First-principles data

r2SCAN molecular dynamics gives the recoil ejection of O from the surface of O/Al(100) at a coverage of 3.1 atoms/nm² (PKA: outermost O with 3 O–Al bonds to the surface, E_PKA = 10.07 eV, direction: outward normal, cell: 1.27 nm², temperature: 0 K, one trajectory) an attractive force drawing O back to the surface after 57.08 fs of 0.58 eV/Å, an attractive force drawing O back to the surface after 71.85 fs of 0.41 eV/Å and an attractive force drawing O back to the surface after 88.15 fs of 0.22 eV/Å.